| Crystal | Case | Functional | Remark | Minimum H–Hf interatomic distance in charge state -4 [angstrom] | Displacement of H from the lattice site in charge state -4 [angstrom] | Minimum H–Hf interatomic distance in charge state -5 [angstrom] | Displacement of H from the lattice site in charge state -5 [angstrom] |
|---|---|---|---|---|---|---|---|
| ferroelectric orthorhombic hafnium(IV) oxide | H-for-O substitution (HO), at the 4a Wyckoff position with 4 Hf + 3 O neighbours, average distance 2.33 Å | DD-RSH-CAM | this charge state isn't settled | 1.94 | 1.49 | 1.95 | 1.46 |